Relaxed structures from a DFT study of interstitial Cu at the threading edge (a-type) dislocation in ZnO (P63mc)

They can include metastable forms and reference structures, such as a clean host or a free molecule. Learned potentials proposed many of the starting structures, and made any amorphous part.

The defect in the perfect supercell (CuO336Zn336, charge +1), relaxed in r2SCAN:
673
Lattice="17.7938 -19.6126 0 21.0291 19.6126 0 0 0 10.4225" pbc="T T T"
Zn 17.793 -17.815 0.025
Zn 22.697 -14.944 0.008
Zn 14.499 -12.106 0.024
Zn 21.09 -12.105 0.024
Zn 16.153 -9.294 0.008
Zn 19.435 -9.294 0.008
Zn 3.261 1.825 0.008
Zn 35.561 1.825 0.008
Zn 33.92 4.668 0.008
Zn 16.03 -15.027 0.136
Zn 19.558 -15.027 0.137
Zn 17.794 -11.972 0.136
O 17.794 -17.749 1.995
O 22.649 -14.944 1.984
O 11.318 -12.139 1.975
O 14.555 -12.139 1.995
O 21.033 -12.138 1.995
O 24.27 -12.138 1.974
O 9.703 -9.338 1.967
O 12.936 -9.336 1.975
O 16.176 -9.335 1.984
O 19.412 -9.335 1.984
O 22.652 -9.335 1.974
O 25.885 -9.337 1.966
O 8.086 -6.538 1.964
O 11.32 -6.535 1.967
O 14.555 -6.534 1.972
O 17.794 -6.536 1.974
O 21.032 -6.534 1.971
O 24.268 -6.534 1.965
O 27.502 -6.536 1.961
O 30.736 -6.539 1.96
O 6.47 -3.738 1.965
O 9.704 -3.735 1.964
O 12.939 -3.733 1.964
O 16.176 -3.734 1.965
O 19.412 -3.734 1.964
O 22.649 -3.733 1.962
O 25.884 -3.734 1.961
O 29.118 -3.736 1.961
O 32.352 -3.739 1.963
O 1.618 -0.94 1.975
O 4.853 -0.938 1.972
O 8.087 -0.934 1.966
O 11.322 -0.932 1.962
O 14.558 -0.933 1.961
O 17.794 -0.933 1.96
O 21.03 -0.933 1.959
O 24.266 -0.932 1.959
O 27.501 -0.933 1.961
O 30.735 -0.935 1.964
O 33.969 -0.938 1.971
O 37.205 -0.94 1.974
O 3.237 1.866 1.984
O 6.47 1.868 1.975
O 9.706 1.869 1.965
O 12.941 1.869 1.96
O 16.177 1.868 1.958
O 19.412 1.868 1.957
O 22.647 1.868 1.957
O 25.882 1.869 1.959
O 29.117 1.868 1.964
O 32.352 1.867 1.974
O 35.585 1.866 1.984
O 8.092 4.672 1.971
O 11.326 4.671 1.962
O 14.56 4.67 1.958
O 17.794 4.67 1.956
O 21.029 4.67 1.956
O 24.263 4.67 1.958
O 27.497 4.67 1.962
O 30.731 4.671 1.971
O 33.967 4.668 1.984
O 9.71 7.473 1.965
O 12.944 7.472 1.959
O 16.177 7.471 1.957
O 19.412 7.471 1.956
O 22.645 7.471 1.957
O 25.879 7.472 1.96
O 29.113 7.473 1.966
O 11.326 10.274 1.961
O 14.56 10.272 1.958
O 17.794 10.272 1.957
O 21.029 10.272 1.958
O 24.263 10.272 1.959
O 27.497 10.273 1.962
O 16.177 13.072 1.96
O 19.411 13.072 1.96
O 22.646 13.072 1.961
O 25.881 13.073 1.962
O 17.794 15.872 1.965
O 21.029 15.873 1.966
O 24.264 15.873 1.966
O 16.166 -14.949 2.056
O 19.422 -14.948 2.056
O 17.794 -12.128 2.056
Zn 12.921 -13.076 2.61
Zn 22.667 -13.075 2.61
Zn 11.313 -10.268 2.601
Zn 14.549 -10.255 2.61
Zn 21.039 -10.254 2.61
Zn 24.275 -10.266 2.601
Zn 27.507 -10.271 2.592
Zn 9.701 -7.469 2.594
Zn 12.934 -7.461 2.599
Zn 16.172 -7.452 2.606
Zn 19.417 -7.452 2.606
Zn 22.654 -7.46 2.598
Zn 25.888 -7.467 2.592
Zn 29.12 -7.471 2.588
Zn 4.854 -4.676 2.592
Zn 8.088 -4.671 2.592
Zn 11.321 -4.664 2.592
Zn 14.557 -4.659 2.594
Zn 17.794 -4.658 2.595
Zn 21.032 -4.659 2.593
Zn 24.268 -4.663 2.59
Zn 27.501 -4.668 2.588
Zn 30.733 -4.673 2.589
Zn 3.24 -1.88 2.599
Zn 6.476 -1.874 2.595
Zn 9.708 -1.867 2.592
Zn 12.942 -1.863 2.59
Zn 16.177 -1.862 2.589
Zn 19.413 -1.861 2.588
Zn 22.648 -1.862 2.588
Zn 25.882 -1.865 2.588
Zn 29.114 -1.87 2.589
Zn 32.346 -1.876 2.594
Zn 35.582 -1.881 2.598
Zn 1.628 0.916 2.61
Zn 4.865 0.921 2.606
Zn 8.096 0.931 2.596
Zn 11.328 0.935 2.59
Zn 14.561 0.937 2.587
Zn 17.795 0.937 2.585
Zn 21.029 0.937 2.585
Zn 24.263 0.936 2.586
Zn 27.495 0.934 2.589
Zn 30.726 0.929 2.595
Zn 33.957 0.92 2.606
Zn 37.194 0.915 2.61
Zn 6.488 3.732 2.606
Zn 9.716 3.735 2.594
Zn 12.947 3.736 2.588
Zn 16.179 3.737 2.585
Zn 19.412 3.737 2.584
Zn 22.644 3.736 2.584
Zn 25.876 3.736 2.587
Zn 29.107 3.734 2.593
Zn 32.334 3.731 2.606
Zn 8.101 6.54 2.598
Zn 11.331 6.538 2.59
Zn 14.563 6.537 2.586
Zn 17.795 6.537 2.584
Zn 21.028 6.537 2.584
Zn 24.26 6.537 2.586
Zn 27.492 6.537 2.59
Zn 30.722 6.538 2.598
Zn 12.945 9.339 2.587
Zn 16.178 9.337 2.585
Zn 19.411 9.337 2.585
Zn 22.645 9.337 2.586
Zn 25.878 9.338 2.588
Zn 29.11 9.341 2.593
Zn 14.559 12.138 2.587
Zn 17.793 12.136 2.587
Zn 21.028 12.136 2.587
Zn 24.263 12.137 2.588
Zn 27.497 12.139 2.59
Zn 16.173 14.935 2.59
Zn 19.41 14.934 2.592
Zn 22.647 14.935 2.592
Zn 21.029 17.732 2.601
Zn 14.516 -15.902 2.653
Zn 17.794 -15.9 2.65
Zn 21.072 -15.901 2.653
Zn 16.156 -13.063 2.65
Zn 19.432 -13.062 2.65
Zn 17.794 -10.223 2.653
O 14.547 -15.884 4.618
O 17.794 -15.887 4.627
O 21.041 -15.884 4.619
O 12.929 -13.079 4.586
O 16.168 -13.07 4.628
O 19.42 -13.069 4.627
O 22.659 -13.078 4.586
O 11.322 -10.272 4.579
O 14.556 -10.261 4.586
O 17.794 -10.259 4.619
O 21.032 -10.26 4.586
O 24.267 -10.271 4.578
O 27.501 -10.273 4.569
O 9.706 -7.471 4.571
O 12.94 -7.465 4.576
O 16.175 -7.465 4.583
O 19.413 -7.465 4.582
O 22.649 -7.465 4.575
O 25.883 -7.47 4.57
O 29.117 -7.472 4.566
O 4.855 -4.672 4.569
O 8.09 -4.67 4.569
O 11.324 -4.666 4.57
O 14.559 -4.664 4.572
O 17.794 -4.665 4.572
O 21.03 -4.664 4.571
O 24.265 -4.666 4.568
O 27.499 -4.669 4.566
O 30.733 -4.671 4.566
O 3.239 -1.873 4.576
O 6.474 -1.87 4.573
O 9.707 -1.867 4.569
O 12.942 -1.865 4.567
O 16.177 -1.865 4.566
O 19.412 -1.865 4.566
O 22.647 -1.865 4.565
O 25.881 -1.866 4.565
O 29.115 -1.869 4.567
O 32.349 -1.871 4.571
O 35.583 -1.873 4.575
O 1.627 0.924 4.586
O 4.857 0.93 4.583
O 8.091 0.933 4.573
O 11.325 0.935 4.568
O 14.56 0.935 4.564
O 17.794 0.936 4.563
O 21.029 0.936 4.563
O 24.263 0.935 4.564
O 27.497 0.934 4.566
O 30.731 0.932 4.572
O 33.966 0.93 4.583
O 37.196 0.924 4.586
O 6.476 3.735 4.583
O 9.71 3.735 4.571
O 12.944 3.736 4.565
O 16.177 3.736 4.562
O 19.412 3.736 4.561
O 22.645 3.736 4.562
O 25.879 3.736 4.565
O 29.113 3.734 4.571
O 32.347 3.734 4.583
O 8.094 6.537 4.575
O 11.327 6.537 4.567
O 14.56 6.537 4.563
O 17.794 6.537 4.561
O 21.028 6.537 4.561
O 24.262 6.537 4.563
O 27.496 6.537 4.568
O 30.729 6.536 4.576
O 12.941 9.339 4.565
O 16.176 9.339 4.563
O 19.411 9.339 4.562
O 22.646 9.339 4.563
O 25.881 9.339 4.566
O 29.116 9.339 4.57
O 14.557 12.139 4.564
O 17.793 12.14 4.564
O 21.029 12.14 4.565
O 24.265 12.14 4.566
O 27.5 12.14 4.568
O 16.173 14.94 4.568
O 19.41 14.94 4.569
O 22.647 14.94 4.57
O 21.029 17.741 4.578
Zn 17.794 -17.785 5.199
Zn 16.163 -14.951 5.217
Zn 19.424 -14.95 5.216
Zn 22.669 -14.941 5.225
Zn 11.304 -12.136 5.208
Zn 14.524 -12.121 5.199
Zn 17.794 -12.126 5.217
Zn 21.063 -12.12 5.199
Zn 24.284 -12.135 5.208
Zn 9.697 -9.335 5.2
Zn 12.927 -9.325 5.208
Zn 16.164 -9.319 5.225
Zn 19.424 -9.319 5.225
Zn 22.662 -9.324 5.208
Zn 25.892 -9.334 5.199
Zn 8.085 -6.538 5.197
Zn 11.317 -6.53 5.2
Zn 14.553 -6.525 5.204
Zn 17.794 -6.524 5.205
Zn 21.035 -6.524 5.203
Zn 24.272 -6.528 5.198
Zn 27.503 -6.535 5.195
Zn 30.736 -6.54 5.193
Zn 6.472 -3.741 5.198
Zn 9.705 -3.734 5.197
Zn 12.939 -3.729 5.197
Zn 16.176 -3.727 5.198
Zn 19.413 -3.727 5.197
Zn 22.65 -3.728 5.195
Zn 25.884 -3.732 5.194
Zn 29.116 -3.737 5.194
Zn 32.349 -3.742 5.196
Zn 1.622 -0.954 5.208
Zn 37.2 -0.955 5.208
Zn 4.859 -0.945 5.204
Zn 8.092 -0.936 5.199
Zn 11.326 -0.932 5.196
Zn 14.56 -0.93 5.194
Zn 17.795 -0.929 5.193
Zn 21.03 -0.929 5.192
Zn 24.264 -0.931 5.192
Zn 27.497 -0.934 5.194
Zn 30.729 -0.938 5.197
Zn 33.963 -0.946 5.203
Zn 3.245 1.848 5.225
Zn 35.577 1.847 5.225
Zn 6.481 1.863 5.206
Zn 9.712 1.867 5.198
Zn 12.945 1.869 5.193
Zn 16.178 1.87 5.191
Zn 19.412 1.87 5.19
Zn 22.645 1.87 5.19
Zn 25.878 1.868 5.192
Zn 29.11 1.866 5.197
Zn 32.342 1.861 5.205
Zn 8.102 4.67 5.203
Zn 11.331 4.67 5.195
Zn 14.563 4.67 5.191
Zn 17.795 4.67 5.189
Zn 21.028 4.67 5.189
Zn 24.26 4.67 5.191
Zn 27.492 4.669 5.195
Zn 30.721 4.669 5.203
Zn 33.947 4.67 5.225
Zn 9.717 7.474 5.198
Zn 12.947 7.472 5.192
Zn 16.179 7.471 5.19
Zn 19.411 7.47 5.189
Zn 22.644 7.47 5.19
Zn 25.876 7.471 5.193
Zn 29.106 7.473 5.199
Zn 11.329 10.274 5.194
Zn 14.561 10.271 5.191
Zn 17.794 10.27 5.191
Zn 21.028 10.27 5.191
Zn 24.262 10.271 5.192
Zn 27.494 10.273 5.195
Zn 16.175 13.069 5.193
Zn 19.411 13.068 5.194
Zn 22.646 13.069 5.194
Zn 25.881 13.07 5.195
Zn 17.79 15.865 5.198
Zn 21.028 15.865 5.199
Zn 24.266 15.866 5.199
O 17.794 -17.802 7.184
O 16.17 -14.947 7.209
O 19.418 -14.946 7.209
O 22.654 -14.939 7.203
O 11.306 -12.136 7.186
O 14.509 -12.112 7.184
O 17.794 -12.133 7.21
O 21.078 -12.112 7.184
O 24.282 -12.135 7.186
O 9.698 -9.336 7.178
O 12.927 -9.327 7.186
O 16.17 -9.334 7.203
O 19.418 -9.333 7.203
O 22.661 -9.326 7.186
O 25.89 -9.335 7.177
O 8.085 -6.537 7.175
O 11.317 -6.531 7.178
O 14.555 -6.532 7.182
O 17.794 -6.533 7.183
O 21.033 -6.531 7.181
O 24.271 -6.53 7.176
O 27.503 -6.535 7.172
O 30.736 -6.539 7.171
O 6.47 -3.738 7.176
O 9.703 -3.733 7.175
O 12.939 -3.732 7.175
O 16.176 -3.733 7.175
O 19.412 -3.733 7.175
O 22.65 -3.732 7.173
O 25.885 -3.732 7.172
O 29.119 -3.735 7.172
O 32.352 -3.739 7.173
O 1.621 -0.952 7.186
O 37.201 -0.952 7.186
O 4.854 -0.939 7.182
O 8.088 -0.934 7.177
O 11.323 -0.932 7.173
O 14.559 -0.932 7.172
O 17.794 -0.932 7.171
O 21.03 -0.932 7.17
O 24.265 -0.932 7.17
O 27.5 -0.933 7.172
O 30.734 -0.935 7.175
O 33.968 -0.94 7.181
O 3.236 1.86 7.203
O 6.472 1.867 7.184
O 9.707 1.868 7.176
O 12.942 1.868 7.171
O 16.177 1.868 7.169
O 19.412 1.869 7.168
O 22.647 1.869 7.168
O 25.881 1.869 7.17
O 29.116 1.868 7.175
O 32.35 1.866 7.183
O 35.587 1.86 7.203
O 8.094 4.671 7.181
O 11.327 4.67 7.173
O 14.561 4.67 7.169
O 17.794 4.67 7.167
O 21.029 4.67 7.167
O 24.263 4.67 7.169
O 27.496 4.67 7.173
O 30.729 4.67 7.181
O 33.963 4.673 7.203
O 9.715 7.474 7.176
O 12.945 7.472 7.17
O 16.178 7.471 7.168
O 19.411 7.471 7.167
O 22.645 7.471 7.168
O 25.878 7.472 7.171
O 29.109 7.473 7.176
O 11.328 10.274 7.172
O 14.56 10.272 7.169
O 17.794 10.271 7.168
O 21.028 10.271 7.169
O 24.262 10.271 7.17
O 27.496 10.273 7.173
O 16.176 13.071 7.171
O 19.411 13.07 7.171
O 22.646 13.07 7.172
O 25.881 13.071 7.173
O 17.792 15.867 7.176
O 21.029 15.867 7.177
O 24.265 15.868 7.177
Zn 17.794 -15.966 7.734
Zn 16.1 -13.031 7.735
Zn 19.488 -13.03 7.735
Zn 14.537 -15.89 7.819
Zn 21.051 -15.889 7.819
Zn 12.902 -13.074 7.825
Zn 22.686 -13.072 7.825
Zn 11.308 -10.265 7.81
Zn 24.28 -10.264 7.81
Zn 27.509 -10.27 7.803
Zn 14.538 -10.24 7.825
Zn 17.794 -10.247 7.819
Zn 21.05 -10.239 7.825
Zn 9.7 -7.467 7.804
Zn 12.932 -7.454 7.809
Zn 16.173 -7.45 7.813
Zn 22.657 -7.453 7.808
Zn 25.889 -7.465 7.803
Zn 29.12 -7.471 7.799
Zn 19.416 -7.45 7.813
Zn 4.856 -4.678 7.803
Zn 8.088 -4.67 7.803
Zn 11.321 -4.662 7.803
Zn 14.557 -4.658 7.804
Zn 17.795 -4.657 7.805
Zn 21.032 -4.657 7.803
Zn 24.269 -4.66 7.801
Zn 27.501 -4.667 7.8
Zn 30.733 -4.673 7.8
Zn 3.244 -1.886 7.809
Zn 6.477 -1.875 7.805
Zn 9.709 -1.866 7.803
Zn 12.942 -1.862 7.801
Zn 16.177 -1.861 7.8
Zn 19.412 -1.861 7.799
Zn 22.648 -1.861 7.798
Zn 25.881 -1.864 7.799
Zn 29.113 -1.87 7.8
Zn 32.345 -1.877 7.804
Zn 35.577 -1.887 7.808
Zn 1.635 0.899 7.825
Zn 4.868 0.921 7.814
Zn 8.097 0.931 7.806
Zn 11.329 0.935 7.801
Zn 14.561 0.937 7.798
Zn 17.795 0.937 7.797
Zn 21.029 0.937 7.796
Zn 24.262 0.936 7.797
Zn 27.494 0.934 7.8
Zn 30.725 0.929 7.805
Zn 33.954 0.92 7.813
Zn 37.187 0.898 7.825
Zn 6.49 3.73 7.813
Zn 9.717 3.735 7.804
Zn 12.947 3.736 7.798
Zn 16.179 3.736 7.796
Zn 19.412 3.737 7.795
Zn 22.644 3.736 7.796
Zn 25.876 3.735 7.798
Zn 29.106 3.733 7.803
Zn 32.333 3.729 7.813
Zn 8.109 6.538 7.808
Zn 11.334 6.538 7.801
Zn 14.564 6.537 7.797
Zn 17.795 6.537 7.795
Zn 21.027 6.536 7.795
Zn 24.259 6.536 7.797
Zn 27.489 6.537 7.801
Zn 30.714 6.537 7.809
Zn 12.946 9.339 7.798
Zn 16.178 9.337 7.796
Zn 19.411 9.336 7.796
Zn 22.644 9.336 7.797
Zn 25.877 9.338 7.799
Zn 29.108 9.34 7.804
Zn 14.559 12.137 7.798
Zn 17.793 12.135 7.798
Zn 21.028 12.135 7.798
Zn 24.263 12.136 7.8
Zn 27.497 12.139 7.801
Zn 16.171 14.933 7.801
Zn 19.409 14.932 7.803
Zn 22.647 14.932 7.803
Zn 21.029 17.726 7.81
Cu 17.796 -14.01 9.248
O 14.51 -15.905 9.802
O 17.793 -15.924 9.825
O 21.077 -15.905 9.801
O 12.927 -13.078 9.803
O 16.137 -13.052 9.825
O 19.451 -13.05 9.825
O 22.661 -13.077 9.803
O 11.321 -10.272 9.789
O 14.554 -10.26 9.803
O 21.034 -10.259 9.803
O 24.267 -10.271 9.788
O 27.501 -10.273 9.781
O 17.794 -10.216 9.801
O 9.706 -7.471 9.783
O 12.939 -7.463 9.788
O 22.649 -7.462 9.787
O 25.883 -7.47 9.781
O 29.116 -7.473 9.777
O 16.173 -7.448 9.791
O 19.415 -7.448 9.791
O 4.856 -4.674 9.781
O 8.091 -4.672 9.78
O 11.324 -4.666 9.781
O 14.557 -4.659 9.782
O 17.794 -4.659 9.783
O 21.031 -4.658 9.781
O 24.265 -4.665 9.779
O 27.498 -4.67 9.777
O 30.731 -4.673 9.777
O 3.242 -1.875 9.787
O 6.478 -1.875 9.783
O 9.709 -1.868 9.78
O 12.942 -1.863 9.778
O 16.177 -1.862 9.778
O 19.412 -1.862 9.777
O 22.647 -1.863 9.776
O 25.881 -1.866 9.777
O 29.113 -1.87 9.778
O 32.344 -1.876 9.781
O 35.581 -1.876 9.787
O 1.627 0.922 9.803
O 4.87 0.92 9.791
O 8.096 0.93 9.784
O 11.328 0.934 9.779
O 14.561 0.936 9.776
O 17.795 0.937 9.774
O 21.029 0.937 9.774
O 24.263 0.936 9.775
O 27.495 0.933 9.777
O 30.726 0.929 9.783
O 33.952 0.919 9.791
O 37.196 0.922 9.803
O 6.492 3.728 9.791
O 9.716 3.734 9.781
O 12.946 3.736 9.776
O 16.178 3.736 9.774
O 19.412 3.737 9.773
O 22.645 3.736 9.773
O 25.877 3.735 9.776
O 29.107 3.733 9.781
O 32.331 3.727 9.791
O 8.097 6.536 9.787
O 11.328 6.537 9.779
O 14.561 6.537 9.774
O 17.794 6.538 9.773
O 21.028 6.538 9.773
O 24.262 6.537 9.775
O 27.495 6.537 9.779
O 30.726 6.535 9.787
O 12.942 9.339 9.776
O 16.176 9.339 9.774
O 19.411 9.339 9.774
O 22.646 9.339 9.775
O 25.881 9.339 9.777
O 29.116 9.339 9.782
O 14.557 12.139 9.776
O 17.793 12.139 9.776
O 21.029 12.14 9.776
O 24.265 12.139 9.777
O 27.5 12.139 9.779
O 16.173 14.938 9.779
O 19.41 14.94 9.781
O 22.647 14.94 9.781
O 21.029 17.74 9.789
Zn 11.297 -12.134 10.421
Zn 24.292 -12.132 10.42
Zn 9.696 -9.335 10.412
Zn 12.921 -9.32 10.421
Zn 22.667 -9.319 10.42
Zn 25.893 -9.333 10.411
Zn 8.085 -6.539 10.409
Zn 11.316 -6.529 10.412
Zn 14.549 -6.516 10.417
Zn 17.794 -6.516 10.419
Zn 21.04 -6.515 10.416
Zn 24.273 -6.527 10.41
Zn 27.504 -6.535 10.406
Zn 30.735 -6.541 10.405
Zn 6.473 -3.744 10.41
Zn 9.705 -3.734 10.409
Zn 12.938 -3.726 10.409
Zn 16.176 -3.724 10.409
Zn 19.414 -3.723 10.409
Zn 22.652 -3.725 10.407
Zn 25.885 -3.731 10.406
Zn 29.116 -3.738 10.406
Zn 32.348 -3.746 10.407
Zn 1.624 -0.962 10.421
Zn 4.864 -0.953 10.417
Zn 33.958 -0.954 10.416
Zn 37.198 -0.962 10.42
Zn 8.095 -0.938 10.411
Zn 11.326 -0.931 10.407
Zn 14.56 -0.928 10.405
Zn 17.795 -0.927 10.404
Zn 21.03 -0.928 10.404
Zn 24.265 -0.929 10.404
Zn 27.496 -0.934 10.405
Zn 30.727 -0.941 10.409
Zn 6.488 1.859 10.42
Zn 9.715 1.867 10.41
Zn 12.946 1.87 10.405
Zn 16.179 1.871 10.402
Zn 19.412 1.871 10.401
Zn 22.645 1.871 10.402
Zn 25.877 1.869 10.404
Zn 29.107 1.865 10.409
Zn 32.334 1.857 10.419
Zn 8.112 4.67 10.416
Zn 11.335 4.671 10.407
Zn 14.564 4.671 10.403
Zn 17.796 4.671 10.401
Zn 21.028 4.671 10.401
Zn 24.259 4.67 10.403
Zn 27.488 4.67 10.407
Zn 30.711 4.668 10.416
Zn 9.72 7.474 10.41
Zn 12.948 7.472 10.404
Zn 16.179 7.471 10.401
Zn 19.411 7.471 10.401
Zn 22.643 7.471 10.402
Zn 25.875 7.471 10.405
Zn 29.104 7.473 10.411
Zn 11.329 10.274 10.406
Zn 14.561 10.271 10.403
Zn 17.794 10.27 10.402
Zn 21.028 10.27 10.402
Zn 24.261 10.27 10.404
Zn 27.494 10.272 10.407
Zn 16.175 13.068 10.405
Zn 19.41 13.068 10.405
Zn 22.646 13.068 10.406
Zn 25.881 13.069 10.407
Zn 17.79 15.863 10.41
Zn 21.028 15.863 10.411
Zn 24.267 15.863 10.411
